* gallium monoarsenide, nearest-neighbor Sn_Ga–Hᵢ pair, charge +1, spin 1/2, about C3v symmetry, nucleus: As with 1 H at 1.56 Å, 3 Ga at 2.48 Å and 1 Sn at 2.95 Å, 2.95 Å from the atom with the most spin: HSE06 (remark: this charge is never the stable one; the isotropic part lacks core polarization; in a test radical the isotropic part was over 25% off the all-electron value) A_iso(⁷⁵As) 421 MHz, ⁷⁵As anisotropic HFCC (A∥ − A_iso)/2 -16.8 MHz